Calculated properties

With r²SCAN+rVV10 on rev-vdW-DF2 geometries, we obtain for an ordered monolayer of the phosphonic acid C11H25O4P (R-PO(OH)2 → RPO3H* + ½ H2, R = 11-hydroxyundecyl) on unmodified nickel (111) (1-molecule cell, 3.85 molecules/nm²) (remark: this kind of calculation missed its lab check; such changes were mostly too negative) a work function change upon coating of -1.65 eV. Calculations on H interstitial in amorphous In-Si-Zn-O (In:Si:Zn = 3:1:2) (electron chemical potential at the CBM, ½H2 as the reservoir) with r2SCAN (remark: a learned potential made the glass; not checked against measurements) yield a sample-to-sample standard deviation of the lowest-energy-site formation energy, charge state +1 of 0.12 eV and a standard deviation across samples of the formation energy at the most stable site in charge state -1 (hydride only for charge -1) of 0.23 eV. With one-shot HSE06 on r²SCAN+rVV10 orbitals and geometries, we obtain for an unsupported 6-cation-layer ZrO2 (001) slab cleaved from the monoclinic P21/c phase (2×1 cell, bare, doped with 1 N for O and 1 F for O per 54 Å² cell, dopants in the outermost cation layer) (remark: not checked against measurements; the k-mesh can miss a band edge) a depth of the valence band maximum below the vacuum level of the face near the dopants of 8.18 eV, an IE (face away from the dopants) of 8.48 eV, a χ (dopant-side surface) of 3.07 eV, an electron affinity (EA) at the face farther from the dopants of 3.37 eV and a calculated band gap (counting any surface states) of 5.11 eV. Calculations on an O atom (bonded to 1 In and 2 Ga; to 1 In and 3 Ga without the defect; 3.28 Å from the defect) at interstitial H (charge +1; as a hydroxyl; nearest metals Ga at 2.4 Å, Ga at 2.6 Å, Ga at 2.9 Å, Ga at 2.9 Å and In at 3.1 Å) in a-In-Ga-O (cation ratio In:Ga = 1:5) with HSE06 on r²SCAN geometries (remark: such values missed their lab check; a learned potential made the glass; includes a lasting rearrangement of the glass) yield a C_Q (e²qQ/h) of ¹⁷O of 3.86 MHz. Calculations on the H-P pair (interstitial H and P on Mo's site) in Mo (Im-3m) (108-site supercell, 2.91 Å apart, sharing 2 host neighbours, H beside 4 Mo) with r2SCAN (remark: not checked against measurements) yield a binding energy Eb (positive values indicate an attractive interaction) of 0.055 eV. With r²SCAN on r²SCAN+rVV10 geometries, we obtain for reacted MoF6 (split into F5MoO (with O from the slab, on Hf) and F (on Hf)) on hydroxylated (001) surface of monoclinic HfO2 with 7.6 bridging OH groups per nm² (adsorbed at an areal density of 0.95/nm²) (remark: other products may be lower) an adsorption-induced vacuum level shift ΔE_vac (relative to the surface without adsorbate) of 0.58 eV. Calculations on chlorine atoms randomly occupying rhodium lattice sites in cubic metallic rhodium (Rh) (#225) (2.9 defects per 100 lattice sites) with PBEsol yield a minimum Cl–Cl nearest-neighbor distance of 2.82 Å, a d_min(Cl–Rh) of 2.26 Å and a minimum Rh–Rh nearest-neighbor distance of 2.57 Å. With r²SCAN+rVV10, we obtain for the etch step OH(g) → OH (on its neighbour Si and a further Si), with the surface's Si-Si parted (the first reaction of OH• near the Si-Si back bond of (*Si)2Si(OH)2; once the site has reacted with 1 H2O) on mono-H-terminated Si(111), one H per top-layer Si (lateral cell area of 1.15 nm²) (remark: its electronic state is in doubt) a product-state length of the new Si-O bond of 1.80 Å. With DD-PBE0 on HSE06 geometries, we obtain for the Cl_{C}-Ti_{Si} associate in 4H-carborundum (#186) (4H polytype, charge 0, spin 1/2, on the quasi-cubic site of C and the quasi-cubic site of Si, about Cs symmetry, nucleus: Si with 4 C at 1.84 to 1.94 Å, 2.7 Å from the atom with the most spin, mean of 2 alike) (remark: the ground state is unsure; the isotropic part lacks core polarization) an isotropic ²⁹Si hyperfine parameter A_iso of -26.7 MHz and a ²⁹Si anisotropic hyperfine parameter b (with A∥ = a + 2b) of -0.94 MHz. Calculations on the aqueous conversion of [AsO3(H3SiO4)]²⁻ (tetrahedral, singlet, ligand bound by 1 O, protonated at O ×3) to [AsO2(H2SiO4)(OH)]²⁻ (tetrahedral, singlet, ligand bound by 1 O, protonated at O ×2) (balanced by liquid water; ligand, in any protonation state: silicate) with PBE0-D3(BJ)/SMD//B3LYP-D4 with no outer waters (remark: not checked against measurements) yield a standard Gibbs free energy change at 25 °C of -1.5 kJ mol⁻¹. With PBEsol, we obtain for an Al_{i} center in rhombohedral IGZO (ZnInGaO4) (#160) (ordered structure, +3 charge state) (remark: its small supercell probably lowers the symmetry) a nearest-neighbor Al–O distance of 1.78 Å, a radial force constant of the shortest Al–O pair of 13.3 eV/Å², a d(Al–O) for the 2nd closest O atom of 1.84 Å, a k_stretch(Al–O) for the 2nd closest O atom to Al of 8.2 eV/Å², a d(Al–O) for the 3rd nearest O atom of 1.86 Å and a spring constant for stretching between aluminum and the 3rd closest oxygen atom of 7.5 eV/Å². Calculations on the reaction Ga-N-H* + BCl3 → Ga-N-BCl2* + HCl (next cycle's ligand exchange; following N-H* + GaMe3 → N-GaMe2* + CH4 and then N-GaMe2* + NH3 → N-GaMe(NH2)* + CH4 and then N-GaMe(NH2)* + NH3 → N-Ga(NH2)2* + CH4; the grafted Ga is bonded to one N and one NH2 of the surface) on β-Si3N4(0001) with 6.0 NH2 and 6.0 NH per nm² (1.50 nm² cell) with transition-state theory on HSE06-D3(BJ)//r²SCAN+rVV10 (remark: r2SCAN+rVV10 missed its lab check on barriers; the products lie above the transition state) yield a log10 of the first-order rate constant in s⁻¹ for barrier crossing from the adsorbed state at 100 °C of 0.4, a log10 of the first-order rate constant in s⁻¹ for barrier crossing from the adsorbed state at 200 °C of 3.1, a log10 of the first-order rate constant in s⁻¹ for barrier crossing from the adsorbed state at 300 °C of 4.9 and a log10 of the first-order rate constant in s⁻¹ for barrier crossing from the adsorbed state at 400 °C of 6.1. Calculations on a C_{Al} center in aluminium nitride (AlN) (charge +2, Cs symmetry, local vibrational mode: the 2nd highest of 3) with RPBE at r²SCAN's lattice yield a vibrational frequency in the harmonic approximation of 1090 cm^-1. Calculations on a Re_{Y} center in YAG (yttrium aluminium garnet) with G0W0 from r²SCAN + r²SCAN relaxation energies (remark: spin-orbit coupling matters here, and is left out; less sure for a partly filled d or f shell; a charge may not be stable; an unsure finite-size correction; the carriers may be the host's own; the host's gap may be too narrow; not converged with the cell's size; not checked against measurements) yield a trap level Et − Ev (4+/3+) of 0.23 eV. Calculations on a Zn atom (bonded to 5 O at 1.92 to 2.14 Å) in a-In-Zn-O (cation ratio In:Zn = 5:1) (no defects, quench #7) with r²SCAN with semicore states (remark: such values missed their lab check; a learned potential made the glass; the sign means little, as η is near 1) yield an electric quadrupole interaction constant C_Q(⁶⁷Zn) of -22.2 MHz. Calculations on the encounter complex in the gas-phase protolytic reaction of RuO(OH)2F2 with H2O yielding RuO(OH)3F and HF (spin singlet) with PBE0-D3(BJ)//ωB97X-D3(BJ) (remark: not checked against measurements) yield an enthalpy relative to the separated reactants at 298 K of -31.7 kJ mol⁻¹.